Within PBEsol, a neutral Ga vacancy (site 2 of 2) in Mg3Ga2SnO8 [Cm] (28-atom cell, from the pure elements) is found to have a formation enthalpy of 9.23 eV.